ordered LiAl0.5In0.5Se0.5S1.5 (space group P1) by r2SCAN+D4 (remark: doubtful) → harmonic average of the effective mass of holes over crystal directions 0.774 m0
BaCuBiTe3 (space group P2_1/m) by optB88-vdW → harmonic average of the effective mass of holes over crystal directions 0.860 m0
ZnTiO3 (zinc metatitanate) (space group Cmc2_1) by SOGGA → harmonic average of the effective mass of holes over crystal directions 1.954 m0, structural energy difference relative to the R-3 form 62.41 meV atom⁻¹
In2Al3PAs4 (space group I-4m2) by r²SCAN → harmonic average of the effective mass of holes over crystal directions 0.218 m0
BeMg2O3 (space group Imm2) by r2SCAN+rVV10 (remark: doubtful) → harmonic average of the effective mass of holes over crystal directions 1.162 m0
CaGa2Bi2O7 (space group R32) by SOGGA → harmonic average of the effective mass of holes over crystal directions 2.793 m0
SrCaZnS3 (space group C2/c) by r²SCAN → harmonic average of the effective mass of holes over crystal directions 0.554 m0
ScTiNO2 (space group I2_12_12_1) by r2SCAN+rVV10 → harmonic average of the effective mass of holes over crystal directions 0.865 m0